Simulation summary

With PBE+U, we obtain for CsCo₂NbO₆ in Pmn2₁, no. 31 a magnetic moment of 0.00 μB/atom.
With r2SCAN, we obtain for HgMg₃S₃Se in P3m1, no. 156 (on the lattice of HgCd3S3Se) a bulk modulus B of 39 GPa.